Simulation summary

formula, case, theory, remark, result
TiN(001)/a-Al2O3/TiN(001) MIM structure with 5.2 added oxygen atoms per nm², Ti atom (bonded to 5 N at 2.05 to 2.16 Å; 2.2 Å from the defect's centre; 4.3 Å into the electrode from the electrode's other outer plane) at an N vacancy (4.3 Å into the electrode from the electrode's outer plane) in a stack, LAK ΔSCF on r²SCAN geometries, "atoms' shifts narrowly missed their lab check; one small model of the interface; the stack has a lower, rebuilt form", "Ti 2p3/2 BE (vs. EF, calibrated to one measured line) 454.64 eV; EB(Ti 2p) − mean EB(Ti 2p, defect-free electrode interior) -0.27 eV"
TiN(100) (clean surface), "Ti atom (in Cl2Ti; bonded to 2 Cl, and to N of the surface) of the adsorbed product of the step TiCl3* → TiCl2* + Cl* (earlier: TiCl4 dissociates at its bond to Cl), at a coverage of 0.86/nm²", r²SCAN ΔSCF on r²SCAN+rVV10 geometries, "its lab check passed, but had no case like this; its calibration, in a metal, may not carry over; the product may have lower forms; less sure for a transition metal in a compound", Ti 2p3/2 core-level binding energy relative to EF (calibrated against one experimental peak) 454.24 eV
"hydroxylated anatase TiO2(001), with 4.7 terminal OH per nm²", "surface Ti atom (bonded to 4 O, and to 2 O of the adsorbate; 1.4 Å below the adsorbate-free surface's top heavy atom) beside the adsorbed product of the step OH* + H2O2 → OOH* + H2O, coverage 0.78 per nm²", r²SCAN ΔSCF on r²SCAN+rVV10 geometries, "the real surface's full reconstruction is left out; its calibration, in a metal, may not carry over; the product may have lower forms; less sure for a transition metal in a compound", "EB(Ti 2p3/2) (adsorbate-free surface E_vac = 0, calibrated to one experimental line) 463.16 eV"